First-principles data

crystal	symmetry	functional	result
Ta2BaAs2O11	R-3m	PBEsol	calculated min. direct gap 2.776 eV
AgBaN2	P4/mmm	PBEsol	E_form 0.57 eV per atom
orthorhombic SiSe2	Ibam	r2SCAN+D3(BJ)	highest Gamma-point phonon wavenumber of the calculated cell 507.9 cm⁻¹
PbIr2Sc	Fm-3m	rMS-RPBEl	DOS within ~0.2 eV of EF 0.862 states/eV per atom; mean carrier speed at the Fermi energy 2.750 10⁵ m/s; spin polarization ratio near the Fermi energy -6.75 %; maximum atom-resolved spin moment 0.394 μB